formula	case	theory	remark	result
RuO4 on the clean, siloxane-closed (0001) surface of α-quartz SiO2	undissociated, 0.70 molecules/nm²	RPA+rSE@PBEsol//r2SCAN+rVV10	not checked against measurements	electronic adsorption energy ΔE_ads, exothermic negative -0.33 eV
AsH3 adsorption complex on hydroxylated wz-ZnO(10-10) (3.0 terminal OH/nm², 3.0 bridging OH/nm², 3.0 H2O/nm²)	undissociated, 0.75 molecules/nm²	r2SCAN+rVV10	not checked against measurements	electronic adsorption energy ΔE_ads, exothermic negative -0.34 eV
CF/hydroxylated m-HfO2(-111), OH density 2.3 nm⁻² terminal and 2.3 nm⁻² bridging	undissociated, 0.76 molecules/nm²	r2SCAN+rVV10	not checked against measurements; at best metastable, as a reacted form is lower in r2SCAN+rVV10	electronic adsorption energy ΔE_ads, exothermic negative -2.43 eV
EtOH adsorbed on Si(100)-(2×1), with one Cl on each dimer atom	undissociated, 0.85 molecules/nm²	RPA@PBEsol//r2SCAN+rVV10	not checked against measurements	electronic adsorption energy ΔE_ads, exothermic negative -0.17 eV
RuO4 adsorbed on bare rutile TiO2(110)	coverage 0.87 per nm², intact	rev-vdW-DF2//r2SCAN+rVV10	not checked against measurements; depends on the slab's thickness	electronic adsorption energy ΔE_ads, exothermic negative -0.78 eV
CH3CH2I adsorbate on Ru(0001) precovered with ethylcyclopentadienyl at an areal density of 1.9 nm⁻²	supercell area of 1.59 nm²	RPBE//rev-vdW-DF2	the same calculation in rev-vdW-DF2 missed its lab check on clean surfaces	adsorbate binding energy (negative = attractive) -0.06 eV
Ir(EtCp)(cod) adsorbed on Ir(111) precovered with 5.6 NH per nm²	1.61 nm² cell, cod: 1,5-cyclooctadiene	RPBE//rev-vdW-DF2	the same calculation in rev-vdW-DF2 missed its lab check on clean surfaces; the layer has a lower arrangement that the search missed; the search may have missed a lower arrangement of the layer	adsorbate binding energy (negative = attractive) 0.46 eV
adsorbed N2H4 on Mo(110) with preadsorbed F at 10.7 atoms/nm²	supercell area of 1.12 nm²	r2SCAN+rVV10//rev-vdW-DF2	the same calculation in rev-vdW-DF2 missed its lab check on clean surfaces; the layer has a lower arrangement that the search missed	adsorbate binding energy (negative = attractive) -2.16 eV; weakening of adsorption relative to the clean surface (positive if weaker) -0.28 eV
SiMe(NMe2)3 adsorbed on hydroxylated α-Al2O3(0001), with 15.3 bridging OH per nm²	undissociated, 0.73 molecules/nm²	HSE06-D3//r2SCAN+rVV10	not checked against measurements	electronic adsorption energy ΔE_ads, exothermic negative -0.88 eV
octafluorocyclobutane adsorbed on β-Si3N4(0001) with 6.0 F and 6.0 NH per nm²	undissociated, 0.67 molecules/nm²	rev-vdW-DF2//r2SCAN+rVV10	not checked against measurements	electronic adsorption energy ΔE_ads, exothermic negative -0.35 eV
Ti(OMe)4 adsorbed on bare CoSi2(111), ending in a Si-Co-Si trilayer	undissociated, 0.91 molecules/nm²	r2SCAN+rVV10	not checked against measurements; counts from the monomer, though the vapour can be largely dimers	electronic adsorption energy ΔE_ads, exothermic negative -2.90 eV
CF4 adsorbed on bare θ-TaN(0001), ending in Ta	undissociated, 1.12 molecules/nm²	r2SCAN+rVV10	this method missed its lab check; the surface is metastable, as it has a lower form	electronic adsorption energy ΔE_ads, exothermic negative -0.20 eV